crystal, symmetry, functional, remark, hole mass (harmonic mean over directions) [m_e]
ScIn4N5, I-4m2, MS-PBEl, doubtful: the gap is so narrow that the bands may be inverted, 0.580
Hg3Te7Zn4, "I-4m2, tetragonal", r²SCAN, -, 0.124
Be2CdHgTe4, "I-4, tetragonal", GLLB-SC, -, 0.258
GeNa2Te4Zn, "I-4, tetragonal", SCAN+rVV10, -, 0.407